| compound | symmetry | case | theory | result |
|---|---|---|---|---|
| ordered In0.125Ga0.625Al0.25Sb | R3m, No. 160 | - | PBEsol | lowest ω_opt(Γ) (< 0 if imaginary) 21.81 cm⁻¹; isotropic average of the lattice thermal conductivity tensor at room temperature 12.65 W/m-K; 300 K lattice thermal conductivity (LTC) transverse to the c axis 14.33 W/m-K; lattice thermal conductivity κ_L along c at room temperature 9.277 W/m-K; mean phonon thermal conductivity κ_ph at room temperature, excluding phonon-isotope scattering 12.82 W/m-K |
| ZrRhPdAu | Pmmm | +0.8% uniaxial strain along [010] | r2SCAN | lowest ω_opt(Γ) (< 0 if imaginary) 113.8 cm⁻¹ |
| CrCu2S4 | P-42m, No. 111 | - | r²SCAN+rVV10 | lowest ω_opt(Γ) (< 0 if imaginary) 96.82 cm⁻¹ |
| Y2ZnGeO6 | R3 | - | LDA | lowest ω_opt(Γ) (< 0 if imaginary) 152.5 cm⁻¹ |
| Na2KGd3S6 | C2/m, No. 12 | - | r2SCAN | lowest ω_opt(Γ) (< 0 if imaginary) 77.06 cm⁻¹ |
| CdBeSe2 | Pmc2_1, No. 26 | - | r2SCAN | lowest ω_opt(Γ) (< 0 if imaginary) 44.09 cm⁻¹; isotropic average of the lattice thermal conductivity tensor at room temperature 8.651 W/m-K; mean phonon thermal conductivity κ_ph at room temperature, excluding phonon-isotope scattering 8.948 W/m-K |
| ilmenite-type NbLiO3 | R-3, No. 148 | biaxial ε_∥ = -1%, (11-20) plane | PBEsol | lowest ω_opt(Γ) (< 0 if imaginary) 169.9 cm⁻¹ |
| ZnSr4 | Pm-3m, No. 221 | - | HSE06 | lowest ω_opt(Γ) (< 0 if imaginary) 36.84 cm⁻¹ |
| AuY2Ge | Amm2, No. 38 | - | PBEsol | lowest ω_opt(Γ) (< 0 if imaginary) 83.95 cm⁻¹ |
| delta-Al3Ni2 | P-3m1 | -2% uniaxial strain along [11-20] | HSE06 | lowest ω_opt(Γ) (< 0 if imaginary) 204.5 cm⁻¹ |
| NbScSe4 | C2/m, No. 12 | - | r2SCAN | lowest ω_opt(Γ) (< 0 if imaginary) -76.99 cm⁻¹ |
| ordered In0.5Al0.5As0.5P0.5 | Pmmn, No. 59 | - | PBEsol | lowest ω_opt(Γ) (< 0 if imaginary) -116.0 cm⁻¹ |